1. splitting of chemisorbed SiHI2 into adsorbed SiI2 and a hydrogen adatom on Si-terminated Mo3Si(110): harmonic transition-state theory on r2SCAN+rVV10//rev-vdW-DF2 (remark: the same calculation in rev-vdW-DF2 missed its lab check on barriers) log10 of the forward rate constant in s⁻¹ at 200 °C 7.6, log10 of the forward rate constant in s⁻¹ at 300 °C 8.6, log10 of the forward rate constant in s⁻¹ at 400 °C 9.2, lg(k_rev/s⁻¹) at 300 °C, site-normalised, unit coverages 10.7
2. splitting of surface-bound AlBr into adsorbed aluminum and bromine atoms on Mo(111): harmonic transition-state theory on RPBE//rev-vdW-DF2 log10 of the forward rate constant in s⁻¹ at 200 °C 11.6, log10 of the forward rate constant in s⁻¹ at 300 °C 11.7, log10 of the forward rate constant in s⁻¹ at 400 °C 11.8, lg(k_rev/s⁻¹) at 300 °C, site-normalised, unit coverages 8.3, log10 of the reaction probability per incident gas molecule at 300 °C 0.0
3. reaction Ta(HN(CH3)2)(N(CH3)2)4N* → Ta(N(CH3)2)4N* + HN(CH3)2* on N-terminated ε-TaN(10-11): harmonic transition-state theory on r2SCAN+rVV10//rev-vdW-DF2 (remark: the same calculation in rev-vdW-DF2 missed its lab check on barriers) log10 of the forward rate constant in s⁻¹ at 200 °C 10.2, log10 of the forward rate constant in s⁻¹ at 300 °C 10.5, log10 of the forward rate constant in s⁻¹ at 400 °C 10.7, lg(k_rev/s⁻¹) at 300 °C, site-normalised, unit coverages -16.4
4. CH2CCH* → CH2C* + CH* on Al/Sc-terminated Al3Sc(111): harmonic transition-state theory on RPBE//rev-vdW-DF2 log10 of the forward rate constant in s⁻¹ at 200 °C 3.4, log10 of the forward rate constant in s⁻¹ at 300 °C 5.2, log10 of the forward rate constant in s⁻¹ at 400 °C 6.4, lg(k_rev/s⁻¹) at 300 °C, site-normalised, unit coverages 6.8
5. the reaction Ru(cymene)* + O* → Ru(cyclo[C(CH(CH2)(CH3))CHCHC(CH3)CHCH])* + OH* on Ru(10-15), cymene: p-cymene: harmonic transition-state theory on r2SCAN+rVV10//rev-vdW-DF2 (remark: the same calculation in rev-vdW-DF2 missed its lab check on barriers) log10 of the forward rate coefficient in s⁻¹ per surface site at 200 °C, for unit coverages of the reactants -3.2, log10 of the forward rate coefficient in s⁻¹ per surface site at 300 °C, for unit coverages of the reactants -0.4, log10 of the forward rate coefficient in s⁻¹ per surface site at 400 °C, for unit coverages of the reactants 1.5, lg(k_rev/s⁻¹) at 300 °C, site-normalised, unit coverages -0.5
6. dissociation of adsorbed SiHCl into adsorbed SiH and Cl on Rh(211): harmonic transition-state theory on optB88-vdW//rev-vdW-DF2 (remark: the same calculation in rev-vdW-DF2 missed its lab check on barriers; no saddle, as the path falls straight to the products) log10 of the forward rate constant in s⁻¹ at 200 °C 13.0, log10 of the forward rate constant in s⁻¹ at 300 °C 13.1, log10 of the forward rate constant in s⁻¹ at 400 °C 13.1, lg(k_rev/s⁻¹) at 300 °C, site-normalised, unit coverages 1.8
7. the reaction CH3C(CH)NCCH* → CH3C(C)NCCH* + H* on Co/Si-terminated CoSi(100): harmonic transition-state theory on optB88-vdW//rev-vdW-DF2 (remark: the same calculation in rev-vdW-DF2 missed its lab check on barriers) log10 of the forward rate constant in s⁻¹ at 200 °C 0.2, log10 of the forward rate constant in s⁻¹ at 300 °C 2.5, log10 of the forward rate constant in s⁻¹ at 400 °C 4.1, lg(k_rev/s⁻¹) at 300 °C, site-normalised, unit coverages 7.3
8. dissociation of adsorbed Si2Cl6 into 2 adsorbed SiCl3 on the Si-terminated Mo5Si3(110) surface: harmonic transition-state theory on optB88-vdW//rev-vdW-DF2 (remark: the same calculation in rev-vdW-DF2 missed its lab check on barriers; the path may rise further; a lower path, on which other bonds change too, may exist; only an estimate, as no saddle converged) log10 of the forward rate constant in s⁻¹ at 200 °C 4.3, log10 of the forward rate constant in s⁻¹ at 300 °C 5.6, log10 of the forward rate constant in s⁻¹ at 400 °C 6.5, lg(k_rev/s⁻¹) at 300 °C, site-normalised, unit coverages -8.6, log10 of the reaction probability per incident gas molecule at 300 °C -5.7
9. SiCl2* dissociation to SiCl* + Cl* on the Ti5Si3(0001) surface exposing both Si and Ti: harmonic transition-state theory on RPBE//rev-vdW-DF2 (remark: the program warned about an electronic state; its magnetic state may differ from rev-vdW-DF2's; the barrier may be too low, as DFT didn't follow the whole path; the saddle is mainly another motion than the bond's breaking) log10 of the forward rate constant in s⁻¹ at 200 °C 8.3, log10 of the forward rate constant in s⁻¹ at 300 °C 9.1, log10 of the forward rate constant in s⁻¹ at 400 °C 9.7
10. reaction cyclo[C(CH2CH3)CH2CH2CHCH]* → EtCpH* + H* on Si-terminated NiSi2(111), EtCpH: 1-ethylcyclopentadiene: harmonic transition-state theory on RPBE//rev-vdW-DF2 (remark: the barrier may be too low, as DFT didn't follow the whole path) log10 of the forward rate constant in s⁻¹ at 200 °C -0.3, log10 of the forward rate constant in s⁻¹ at 300 °C 1.9, log10 of the forward rate constant in s⁻¹ at 400 °C 3.6, lg(k_rev/s⁻¹) at 300 °C, site-normalised, unit coverages 5.7
11. the reaction CH3O* → CH3* + O* on Si-terminated hexagonal MoSi2(10-11): harmonic transition-state theory on optB88-vdW//rev-vdW-DF2 (remark: the same calculation in rev-vdW-DF2 missed its lab check on barriers) log10 of the forward rate constant in s⁻¹ at 200 °C -3.5, log10 of the forward rate constant in s⁻¹ at 300 °C -0.5, log10 of the forward rate constant in s⁻¹ at 400 °C 1.6, lg(k_rev/s⁻¹) at 300 °C, site-normalised, unit coverages -8.3
12. CCHC* → CCC* + H* on Si-terminated TiSi(210) (b < c < a): harmonic transition-state theory on rev-vdW-DF2 (remark: this method missed its lab check on barriers) log10 of the forward rate constant in s⁻¹ at 200 °C -2.4, log10 of the forward rate constant in s⁻¹ at 300 °C 0.4, log10 of the forward rate constant in s⁻¹ at 400 °C 2.3, lg(k_rev/s⁻¹) at 300 °C, site-normalised, unit coverages 4.3
13. reaction Zn(Me-amd)* → Zn* + Me-amd* on Ni(111), Me-amd: N,N'-dimethylacetamidinate: harmonic transition-state theory on rev-vdW-DF2 (remark: this method missed its lab check on barriers) log10 of the forward rate constant in s⁻¹ at 200 °C 10.4, log10 of the forward rate constant in s⁻¹ at 300 °C 10.6, log10 of the forward rate constant in s⁻¹ at 400 °C 10.7, lg(k_rev/s⁻¹) at 300 °C, site-normalised, unit coverages 7.0
14. reaction Ru(C6H6)(chd)* → Ru(chd)* + C6H6* on Al-terminated RuAl(100), chd: 1,3-cyclohexadiene: harmonic transition-state theory on rev-vdW-DF2 (remark: this method missed its lab check on barriers; only an estimate, as no saddle converged) log10 of the forward rate constant in s⁻¹ at 200 °C -2.8, log10 of the forward rate constant in s⁻¹ at 300 °C -0.1, log10 of the forward rate constant in s⁻¹ at 400 °C 1.9, lg(k_rev/s⁻¹) at 300 °C, site-normalised, unit coverages -21.4, log10 of the reaction probability per incident gas molecule at 300 °C -12.2
15. H loss from adsorbed cyclopentadienyl to give cyclo[CCHCHCHCH]* and H* on Ir(111): harmonic transition-state theory on r2SCAN+rVV10//rev-vdW-DF2 (remark: the same calculation in rev-vdW-DF2 missed its lab check on barriers) log10 of the forward rate constant in s⁻¹ at 200 °C 2.8, log10 of the forward rate constant in s⁻¹ at 300 °C 4.7, log10 of the forward rate constant in s⁻¹ at 400 °C 6.0, lg(k_rev/s⁻¹) at 300 °C, site-normalised, unit coverages 8.2
16. the reaction Pt(MeCp)(CH3)3* → Pt(MeCp)(CH3)2* + CH3* on Si-terminated PtSi(011) (axes b < a < c): harmonic transition-state theory on rev-vdW-DF2 (remark: this method missed its lab check on barriers) log10 of the forward rate constant in s⁻¹ at 200 °C 6.9, log10 of the forward rate constant in s⁻¹ at 300 °C 7.9, log10 of the forward rate constant in s⁻¹ at 400 °C 8.7, lg(k_rev/s⁻¹) at 300 °C, site-normalised, unit coverages -16.3, log10 of the reaction probability per incident gas molecule at 300 °C -1.8